Computed values

We ran r²SCAN on Ta2V3Si in No. 194 and found that its root-mean-square Fermi velocity is 2.76 10⁵ m/s, its plasma frequency along a is 3.12 eV, its plasma frequency along b is 3.12 eV and its plasma frequency along c is 4.02 eV. We ran r²SCAN on Hf5N2 in No. 15 and found that its root-mean-square Fermi velocity is 2.31 10⁵ m/s, its plasma frequency along a is 2.33 eV, its plasma frequency along b is 2.12 eV and its plasma frequency along c is 2.19 eV.